* MoSnS2Se2 (P3m1, trigonal), keeping the ZrSnS2Se2 lattice: LAK average DOS within approximately ±0.4 eV of the Fermi level 0.288 states/eV per atom, spin polarisation near the Fermi level 90.83 %, highest spin magnetic moment among all atomic sites 2.126 μB
* iron nickel oxide Fe3Ni3O8 (Imm2, orthorhombic), ε_[001] = +0.8%, uniaxial: DFT (LDA) (remark: doubtful) average DOS within approximately ±0.4 eV of the Fermi level 0.681 states/eV per atom, spin polarisation near the Fermi level -67.68 %, highest spin magnetic moment among all atomic sites 3.271 μB